1. gaseous SH(NMe2)⁻, doublet, in loosely held pieces, anion of: (dimethylamido)hydridosulfur: ωB97X-D3(BJ) closest S-H distance 1.343 angstrom, d(S–N) 4.197 angstrom